{"compound": "Pd7Te", "space_group": "#225", "method": "GFN1-xTB (tight binding)", "C11 [GPa]": 165.2, "C12 [GPa]": 166.3, "C44 [GPa]": 24.83}
{"compound": "CsLaSe2", "space_group": "P-3m1", "method": "PBEsol", "average volume per atom [Å3/atom]": 35}
{"compound": "Sr3Al2Se6", "space_group": "#139", "method": "MACE-MPA-0 (machine-learned potential)", "incompressibility [GPa]": 47}
{"compound": "AuCoP", "space_group": "#129", "method": "SOGGA", "mean density of states in a window of roughly ±0.2 eV centred on E_F [states/eV per atom]": 0.976}
{"compound": "Mg4SnTe5", "space_group": "#71", "method": "HSE06", "computed energy band gap [eV]": 0.2}
{"compound": "Cs2SiH6", "space_group": "Fm-3m", "method": "AM05", "incompressibility [GPa]": 15}
{"compound": "GeRu2O6", "space_group": "#162", "method": "LDA", "mean density of states in a window of roughly ±0.2 eV centred on E_F [states/eV per atom]": 0.773, "maximum local spin moment [μB]": 0.000, "near-E_F spin polarization [%]": 3.22}
{"compound": "Li3Mg2BiO6", "space_group": "C2/m", "method": "HISS+SOC", "average volume per atom [Å3/atom]": 10}
{"compound": "Mg5ZnSe6", "space_group": "#8", "method": "r2SCAN+D3(BJ)", "electron effective mass m* [m_0]": 0.21}
{"compound": "Zn2SnGeN4", "space_group": "#82", "system": "uniaxially strained by +0.5% along [001]", "method": "HSE06", "computed min. direct gap [eV]": 2.010}
{"compound": "LaScIn2O6", "space_group": "#148", "method": "r2SCAN+rVV10", "remark": "doubtful", "harmonic mean of the directional hole effective masses [m_0]": 2.243}
{"compound": "Zn6TiO8", "space_group": "Fm-3m", "method": "r2SCAN", "electron effective mass m* [m_0]": 0.27}
{"compound": "Pb2CdS2Se", "space_group": "#8", "system": "+2% (001) biaxial strain", "method": "r2SCAN", "strain energy [meV per atom]": 4.114, "average of the two in-plane principal stresses (tension taken as positive) [GPa]": 1.185}
{"compound": "NbPdPt", "space_group": "I4mm", "method": "SCAN+rVV10", "mean density of states in a window of roughly ±0.2 eV centred on E_F [states/eV per atom]": 0.436, "mean carrier speed at the Fermi energy [10⁵ m/s]": 4.772}
{"compound": "CsRbNa2Ti2O6", "space_group": "#38", "method": "HSE06", "mass density [g/cm³]": 4.079, "⟨d_NN⟩ [Å]": 2.106, "cell length a [Å]": 5.572, "length of lattice vector b [Å]": 5.961, "unit-cell edge length c [Å]": 11.18, "mean interatomic distance between cesium and its 22 nearest neighbouring atoms [Å]": 3.413}
{"compound": "PbGe3Si", "space_group": "#44", "system": "uniaxially strained by +1.5% along [010]", "method": "PET-MAD-S 1.6 (machine-learned potential)", "strain energy [meV per atom]": 1.421, "tension-positive uniaxial stress [GPa]": 1.183}